r²SCAN+rVV10 gives the BF3/TiN(100) adsorption system with a bare substrate (molecularly adsorbed at 0.86 per nm²) a min. d(F–Ti), adsorbate F to surface Ti of 2.17 Å, a min. d(B–N), adsorbate B to surface N of 1.53 Å and a largest change in B-F bond length on adsorption of 0.140 Å.
r²SCAN+rVV10 gives F2 adsorbed on a bare anatase TiO2(101) slab (molecularly adsorbed at 0.86 per nm²) (remark: at best metastable, as a reacted form is lower in r2SCAN+rVV10) a min. d(F–Ti), adsorbate F to surface Ti of 2.35 Å and a largest Δd(F-F) on adsorption of 0.043 Å.
rev-vdW-DF2 gives adsorbed HF on Si–Ti-terminated C54-TiSi2(131) (lattice constants ordered a < b < c) a minimum bond length from adsorbed-species fluorine to surface titanium of 2.13 Å and a F–H bond distance in the adsorbate of 1.03 Å.